## Pd$_{4}$SnSb$_{12}$ [Im-3]
r2SCAN results
bulk modulus: 78 GPa